We ran MACE-MPA-0+D3(BJ) (machine-learned potential) on magnesium cadmium zinc oxide (Mg$_2$CdZnO$_4$) in R3m and found that its arithmetic mean of the Voigt and Reuss shear moduli is 77.01 GPa, its VRH-averaged elastic modulus E is 199.2 GPa, its elastic constant C$_{11}$ is 268.2 GPa, its elastic constant C$_{12}$ is 105.7 GPa, its elastic constant C$_{13}$ is 101.1 GPa and its elastic constant C$_{33}$ is 295.0 GPa. We ran MACE-MPA-0 (machine-learned potential) on Hf2Ti4SiGeO16 in I222 and found that its arithmetic mean of the Voigt and Reuss shear moduli is 58.06 GPa, its VRH-averaged elastic modulus E is 156.9 GPa, its maximum zone-centre vibrational frequency of the computational cell is 802.3 cm^-1, its enthalpy of mixing ΔH$_{mix}$ from the C222 end members HfTi$_2$GeO$_8$ and HfTi$_2$SiO$_8$ is -0.543 meV per atom, its ν (Hill average) is 0.351 and its polycrystalline longitudinal sound velocity is 6.919 km/s. When monteponite (cadmium(II) oxide) is calculated with r2SCAN, the arithmetic mean of the Voigt and Reuss shear moduli is 53.28 GPa, the VRH-averaged elastic modulus E is 142.8 GPa, the elastic constant C$_{11}$ is 222.3 GPa, the elastic constant C$_{12}$ is 112.7 GPa, the elastic constant C$_{44}$ is 52.29 GPa and the ν (Hill average) is 0.341. When BaPbTiSnO$_6$ in Imm2 is calculated with PBE (remark: doubtful), the arithmetic mean of the Voigt and Reuss shear moduli is 26.30 GPa, the VRH-averaged elastic modulus E is 68.28 GPa, the ν (Hill average) is 0.298, the polycrystalline longitudinal sound velocity is 3.704 km/s, the transverse acoustic velocity v$_T$ in polycrystalline form is 1.987 km/s and the Debye temperature Θ$_D$ from the average sound velocity is 267.1 K. We ran PET-OMat-S (machine-learned potential) on In$_3$SbP$_2$ in I$\bar{4}$m2 and found that its arithmetic mean of the Voigt and Reuss shear moduli is 23.99 GPa, its VRH-averaged elastic modulus E is 61.75 GPa, its elastic constant C$_{11}$ is 85.50 GPa, its elastic constant C$_{12}$ is 20.74 GPa, its elastic constant C$_{13}$ is 38.60 GPa and its elastic constant C$_{33}$ is 68.52 GPa. When indium gallium aluminum phosphide (In$_3$Ga$_3$Al$_2$P$_8$) in C2 is calculated with GFN1-xTB (tight binding), the arithmetic mean of the Voigt and Reuss shear moduli is 33.84 GPa, the VRH-averaged elastic modulus E is 87.65 GPa and the maximum zone-centre vibrational frequency of the computational cell is 402.6 cm^-1. We ran MACE-MPA-0 (machine-learned potential) on Mg$_3$LiAu$_2$ intermetallic in P$\bar{3}$m1 and found that its arithmetic mean of the Voigt and Reuss shear moduli is 26.95 GPa, its VRH-averaged elastic modulus E is 69.78 GPa, its maximum zone-centre vibrational frequency of the computational cell is 328.7 cm^-1, its enthalpy of mixing ΔH$_{mix}$ from the Pm$\bar{3}$m end members MgAu and MgLi is -109.7 meV per atom, its ν (Hill average) is 0.295 and its polycrystalline longitudinal sound velocity is 3.565 km/s. We ran PET-MAD-S 1.6+D3(BJ) (machine-learned potential) on W$_4$S$_7$Te in Cm and found that its arithmetic mean of the Voigt and Reuss shear moduli is 34.50 GPa, its VRH-averaged elastic modulus E is 85.19 GPa and its ν (Hill average) is 0.234.